Compound	Case	Method	Remark	Depth of the (+1/-1) level below the conduction band edge with each charge state at its most stable site and only the hydride counted at -1 [eV]	Trap depth below E_C of the (+1/-1) level, with the energetically preferred site taken for each charge [eV]
low-density a-InGaZnO4 (5.53 g/cm³) with interstitial H	structure 4, 168 atoms per cell	HISS	a learned potential made the glass; not checked against measurements; corrected for the glass's own relaxation	-0.41	-0.07